With r2SCAN ΔSCF, we obtain for the N_Se–Cl_Se pair in zincblende zinc(II) selenide [F-43m] (charge 0, atom: Zn with 1 N at 1.92 Å and 2 Se at 2.47 Å, 1.9 Å from the defect) (remark: such values missed their lab check, which had only other elements) a Zn 2p core-level binding energy shift from the defect-free crystal of 0.06 eV, an initial-state contribution to the Zn 2p core-level shift relative to the perfect crystal of -0.06 eV and a screening contribution to the Zn 2p binding-energy shift with respect to the pristine crystal of 0.12 eV.

With HSE06 ΔSCF on r2SCAN geometries, we obtain for a Zn atom (neighbours O at 1.92, 1.94 and 2.07 Å; H at 1.62 Å; nearest metal Zn at 2.73 Å; 1.62 Å from the defect) at an O vacancy holding one H (charge -1; as H on metal; the missing O was bonded to 1 In, 1 Ga and 2 Zn; nearest metals In at 2.0 Å, Zn at 2.0 Å, Zn at 2.1 Å, Ga at 2.2 Å and Zn at 3.4 Å) in amorphous phase of In-Ga-Zn-O with 1:1:2 cation stoichiometry (remark: not checked against measurements; a learned potential made the glass; metals trap two of the electrons, and in HSE06 such forms are almost never as stable as charge +1; without the cell's charged background, about 0.2 eV higher per unit of positive charge) a Zn 2p XPS binding energy shift vs. the mean over Zn atoms in the defect-free film of 0.19 eV.

Calculations on a Zn atom (neighbours O at 1.95, 1.96, 1.98 and 1.99 Å; nearest metal Zn at 2.81 Å; 2.31 Å from the defect) at interstitial H (charge +1; as a hydroxyl; nearest metals Zn at 2.3 Å, Zn at 2.4 Å, Zn at 2.6 Å, Zn at 2.6 Å and Zn at 2.6 Å) in amorphous In-Zn oxide (In:Zn = 1:2) with r2SCAN ΔSCF (remark: not checked against measurements; a learned potential made the glass; without the cell's charged background, about 0.2 eV higher per unit of positive charge) yield a Zn 2p XPS binding energy shift vs. the mean over Zn atoms in the defect-free film of 0.52 eV.

Calculations on a Zn atom (bonded to 4 O at 1.92 to 2.08 Å; 3.3 Å from the defect's centre; 1.7 Å into the amorphous InGaZnO4 from the interface) at an O vacancy with added 2 H (charge +4; 1.9 Å into the amorphous InGaZnO4 from the interface) in a stack of a-Al2O3/a-InGaZnO4 stack with PBEsol ΔSCF on HSE06 geometries (remark: atoms' shifts narrowly missed their lab check; one small model of the interface; includes a wider rearrangement of the stack; atoms move off their sites; the passivant doesn't stay bonded at the defect) yield a Zn 2p chemical shift relative to the same atom in the absence of the defect of 0.62 eV, an initial-state component of the Zn 2p CLS vs. the same atom in the defect-free cell of 0.60 eV and a contribution of final-state screening to the zinc 2p XPS shift compared with the same atom without the defect of 0.02 eV.